Computed values

Task: estimate the v2-sregTM result for Sb-site Ge (Ge_{Sb}) (site 1 of 3) in barium silver zinc antimonide Ba₂AgZn₃Sb₄ in C222 (1 in 12) (remark: doubtful).
Answer: density of electronic states g(E) within roughly 0.4 eV on either side of the Fermi level 0.228 states/eV per atom

Q: What does DFT-PBEsol give for Nb-site Pb (Pb_{Nb}) in rock-salt NbC in Fm3̄m (1 in 16)?
A: The density of electronic states g(E) within roughly 0.4 eV on either side of the Fermi level is 0.370 states/eV per atom.

Q: What does SOGGA give for intermetallic SrAg₇Zn₅ in C2?
A: The density of electronic states g(E) within roughly 0.4 eV on either side of the Fermi level is 0.344 states/eV per atom.

Task: estimate the TM result for Hf3Ti2VN6 in P3m1.
Answer: density of electronic states g(E) within roughly 0.4 eV on either side of the Fermi level 0.454 states/eV per atom